Simulation summary

When tungsten replacing cadmium in stannite-type Cu$_{2}$CdSnTe$_{4}$ (substitution level 1/4) is calculated with r2SCAN meta-GGA, the energy of substitution is 3.44 eV.
We ran HSE06 hybrid DFT on Ge substituting for Ni in L12 MnNi3 (Pm-3m) (1 in 24) and found that its energy of substitution is -0.90 eV.
When Sr substituting for Ca in Ca2LaAl9 (R-3m) (1 in 8) is calculated with DFT (PBEsol), the energy of substitution is 0.23 eV.
We ran r2SCAN meta-GGA on Br substituting for O (4-fold site) in YVO3 (Pnma) (1 in 24) and found that its energy of substitution is 6.04 eV.
When tungsten replacing tantalum in orthorhombic TiTa$_{2}$Mo (Immm, No. 71) (substitution level 1/18) is calculated with HSE06 hybrid DFT (remark: doubtful: it includes the strain energy of another functional's geometry), the energy of substitution is -0.05 eV.
We ran N12 on Al substituting for Co in CsCl-type CoSi (Pm-3m) (1 in 16) (remark: doubtful) and found that its energy of substitution is 2.21 eV.
When nickel replacing cobalt in PtCoO$_{2}$ delafossite (substitution level 1/7) is calculated with DFT (PBEsol), the energy of substitution is 0.84 eV.
We ran r2SCAN meta-GGA on tellurium replacing bismuth in orthorhombic Cs$_{2}$LiBi (Cmcm, No. 63) (substitution level 1/8) and found that its energy of substitution is -0.85 eV.